DFT results

At the r2SCAN+rVV10 level, an inhibitor layer of butanethiol (bound by BuSH → C4H9S* + H*, opening a bond of the surface) on OH/H-terminated Si0.5Ge0.5(100) (Si-OH and Ge-H on every dimer, alternating from side to side along the row) (inhibitor coverage 0.8 nm⁻² (molecules), 1.22 nm² cell) (remark: this layer may not form) shows a projected vdW area of the molecules per unit surface area, overlaps counted once of 0.30, a maximum pinhole diameter of 7.9 Å and a mean top-atom height of the adsorbed molecules above the surface of 3.8 Å.
At the r2SCAN+rVV10 level, the reaction O-[C3H9Si]* + HfCp(OMe)3 → O-Hf(C5H5)(OMe)2* + [C3H9Si]OMe (HfCp(OMe)3 = (cyclopentadienyl)trimethoxohafnium) at a full inhibitor layer of (dimethylamino)trimethylsilane (bound by SiMe3(NMe2) + H* → SiC3H9* + C2H7N; 2.5 per nm²) on amorphous HfO2 with 6.7 OH per nm² (1.19 nm² cell) (remark: not checked against measurements; one patch of a glass that a learned potential made) shows a final-state energy with products adsorbed, relative to reactants at infinite separation of -0.09 eV.
According to transition-state theory on r2SCAN+rVV10, the reaction Ru(tmm)(CO)3 → Ru(tmm)(CO)2* + CO (Ru(tmm)(CO)3 = tricarbonyl(trimethylenemethane)ruthenium) at a full inhibitor layer of acetic acid (bound by AcOH + OH* → C2H3O2* + H2O; 3.8 per nm²), less one molecule per cell, on disordered RuO2 layer on Ru(0001), with 3.8 OH per nm² (a model of ruthenium's native oxide) (surface cell area 1.57 nm², p = 10 Pa) (remark: not checked against measurements; from a constrained structure, not a true saddle; one patch of a glass that a learned potential made; the reference layer relaxed to a lower form; the true top may be higher; with estimated vibrations) has a log10 of the prefactor of the reaction from the adsorbed state in s⁻¹ at 250 °C of 12.8 and a log10 k_fwd (k_fwd in s⁻¹, adsorbed reactant) at 250 °C of 0.5.
At the HSE06-D3(BJ)//r2SCAN+rVV10 level, the reaction O-H* + Ru(EtCp)2 → O-Ru(EtCp)* + EtCpH (Ru(EtCp)2 = bis(ethylcyclopentadienyl)ruthenium) at a full inhibitor layer of benzoic acid (bound by PhCOOH + OH* → C7H5O2* + H2O; 3.4 per nm²) on amorphous SiO2 with 4.1 OH/nm² (1.45 nm² supercell) (remark: not checked against measurements; from a constrained structure, not a true saddle; one patch of a glass that a learned potential made; the slab has a lower form) shows a saddle-point energy relative to the isolated reactants of 6.61 eV and a ΔE‡ (from the adsorbed state) of 7.45 eV.
According to transition-state theory on ωB97M-V//r2SCAN+rVV10, the reaction [C6H5N]H* + InCp → [C6H5N]In* + CpH (InCp = (cyclopentadienyl)indium) at a full inhibitor layer of aniline (bound by aniline + OH* → C6H6N* + H2O; 4.5 per nm²) on amorphous Al2O3 with 7.2 OH/nm² (surface cell area 1.11 nm², p = 10 Pa) (remark: not checked against measurements; from a constrained structure, not a true saddle; one patch of a glass that a learned potential made; the slab has a lower form; with estimated vibrations) has a log10 k_fwd (k_fwd in s⁻¹, adsorbed reactant) at 250 °C of -23.3.
At the transition-state theory on r2SCAN+rVV10 level, the reaction MoO2(acac)2 → C10H13MoO6* + H* (by C-H scission; MoO2(acac)2 = bis(acetylacetonato)dioxomolybdenum) at a full inhibitor layer of butanethiol (bound by BuSH → C4H9S* + ½ H2; 6.1 per nm²), less one molecule per cell, on W(110) (clean surface) (surface cell area 1.48 nm², p = 10 Pa) (remark: not checked against measurements; an unconfirmed saddle; the reference layer relaxed to a lower form; with estimated vibrations) shows an Arrhenius activation energy of the reaction from the adsorbed state at 250 °C of 1.34 eV, a log10 of the prefactor of the reaction from the adsorbed state in s⁻¹ at 250 °C of 8.8, a log10 k_fwd (k_fwd in s⁻¹, adsorbed reactant) at 250 °C of -4.2, a log10 of the rate constant of the reverse reaction in s⁻¹ at 250 °C of 7.7 and a log10 of the probability of reaction per gas-surface collision at 250 °C of -14.9.
At the optB88-vdW//r2SCAN+rVV10 level, the reaction [C6H6N]* + Ru(dmpd)2 → dmpd* + [C6H6N]Ru(dmpd) (Ru(dmpd)2 = bis(2,4-dimethylpentadienyl)ruthenium) at a full inhibitor layer of aniline (bound by aniline → C6H6N* + ½ H2; 5.4 per nm²) on Cu(111) (clean surface) (1.48 nm² supercell) (remark: not checked against measurements; a surface atom is drawn up, over an unknown barrier; an inhibitor lifts off the surface, over an unknown barrier; from a constrained structure, not a true saddle) shows a saddle-point energy relative to the isolated reactants of 2.36 eV and a ΔE‡ (from the adsorbed state) of 3.03 eV.
According to optB88-vdW//r2SCAN+rVV10, the reaction Rh(acac)3 → C15H20O6Rh* + H* (by C-H scission; Rh(acac)3 = tris(acetylacetonato)rhodium) at a full inhibitor layer of (dimethylamino)trimethylsilane (bound by SiMe3(NMe2) → SiC5H14N* + ½ H2; 1.9 per nm²), less one molecule per cell, on Ru(0001) (clean surface) (1.57 nm² supercell) (remark: not checked against measurements; a higher saddle may lie on the way; an unconfirmed saddle) has a saddle-point energy relative to the isolated reactants of -1.36 eV, a ΔE‡ (from the adsorbed state) of 0.27 eV and a change in transition-state energy due to the inhibitor (inhibited − uninhibited, most favorable site on each) of 1.15 eV.
According to optB88-vdW//r2SCAN+rVV10, the reaction N-H* + MoF6 → N-MoF5* + HF on θ-TaN(0001) terminated by a full layer of NH at the next N sites (0.89 nm² supercell) (remark: r2SCAN+rVV10 missed its lab check on barriers; its electronic state is in doubt) has a saddle-point energy relative to the isolated reactants of 0.07 eV.
At the r2SCAN+rVV10 level, the reaction [C4H7O]* + Ru(tmm)(CO)3 → [C4H7O]Ru(tmm)(CO)2* + CO (Ru(tmm)(CO)3 = tricarbonyl(trimethylenemethane)ruthenium) at a full inhibitor layer of butanal (bound by butanal → C4H7O* + ½ H2; 6.1 per nm²), less one molecule per cell, on Co(0001) (clean surface) (1.47 nm² supercell) (remark: not checked against measurements; a structure isn't fully relaxed; from a constrained structure, not a true saddle; the reference layer relaxed to a lower form) shows a saddle-point energy relative to the isolated reactants of 4.13 eV and a ΔE‡ (from the adsorbed state) of 4.50 eV.
According to HSE06-D3(BJ)//r2SCAN+rVV10, the reaction N-H* + Hf(NMe2)4 → N-Hf(NMe2)3* + HNMe2 (Hf(NMe2)4 = tetrakis(dimethylamido)hafnium) at a full inhibitor layer of (3-aminopropyl)triethoxysilane (bound by APTES → SiC9H22NO3* + H*; 1.7 per nm²) on amorphous Si3N4 with 4.3 NH2 and 4.3 NH per nm² (1.16 nm² cell) (remark: not checked against measurements; its edge-sharing tetrahedra may be unusually reactive; one patch of a glass that a learned potential made; the reference layer relaxed to a lower form; the slab has a lower form) has a final-state energy with products adsorbed, relative to reactants at infinite separation of -1.30 eV.
At the transition-state theory on HSE06-D3(BJ)//r2SCAN+rVV10 level, the reaction [C6H5N]H* + Ru(EtCp)2 → [C6H5N]Ru(EtCp)* + EtCpH (Ru(EtCp)2 = bis(ethylcyclopentadienyl)ruthenium) at a full inhibitor layer of aniline (bound by aniline + OH* → C6H6N* + H2O; 2.7 per nm²), less one molecule per cell, on a-MoO3 with 4.1 OH/nm² (Mo native oxide model) (surface cell area 1.46 nm², p = 10 Pa) (remark: not checked against measurements; one patch of a glass that a learned potential made; with estimated vibrations) shows a log10 k_fwd (k_fwd in s⁻¹, adsorbed reactant) at 250 °C of -12.2.
According to transition-state theory on rev-vdW-DF2//r2SCAN+rVV10, the reaction Ru(tmm)(CO)3 → Ru(tmm)(CO)3* (between the inhibitors; Ru(tmm)(CO)3 = tricarbonyl(trimethylenemethane)ruthenium) at a full inhibitor layer of bis(dimethylamino)dimethylsilane (bound by SiMe2(NMe2)2 → SiC6H17N2* + ½ H2; 2.0 per nm²) on Mo(110) (clean surface) (surface cell area 1.54 nm², p = 10 Pa) (remark: not checked against measurements; from a constrained structure, not a true saddle; the inhibitors move aside, over an unknown barrier; the top may be a constrained point on the way into the layer; with estimated vibrations) has a log10 k_fwd (k_fwd in s⁻¹, adsorbed reactant) at 250 °C of 10.1.
According to optB88-vdW//r2SCAN+rVV10, the reaction RuO4 → RuO3* + O* on clean TiC(100) (1.21 nm² supercell) (remark: not checked against measurements) has a final-state energy with products adsorbed, relative to reactants at infinite separation of -4.73 eV.
According to transition-state theory on rev-vdW-DF2//r2SCAN+rVV10, the reaction O-[C5H13O2Si]* + HfCl4 → O-HfCl3* + [C5H13O2Si]Cl* at a full inhibitor layer of trimethoxy(propyl)silane (bound by Si(nPr)(OMe)3 + H* → SiC5H13O2* + CH4O; 2.0 per nm²) on amorphous TiO2 with 4.1 OH/nm² (surface cell area 1.46 nm², p = 10 Pa) (remark: not checked against measurements; from a constrained structure, not a true saddle; one patch of a glass that a learned potential made; the product can fall back, so it assumes a further step that takes 1 s; the top may be a constrained point on the way into the layer; with estimated vibrations) has a lg(r_net / s⁻¹) per site, competing pathways excluded, T = 150 °C of -9.0, a lg(r_net / s⁻¹) per site, competing pathways excluded, T = 250 °C of -9.2 and a lg(r_net / s⁻¹) per site, competing pathways excluded, T = 350 °C of -9.9.
According to r2SCAN+rVV10, a full inhibitor layer of iodoethane (bound by EtI → C2H5* + I*) on clean TiN(100) (inhibitor coverage 1.7 nm⁻² (molecules), 1.78 nm² cell) (remark: this method missed its lab check on layers' densities and losses; its electronic state is in doubt) has a mean energy of reaction per molecule of -2.14 eV.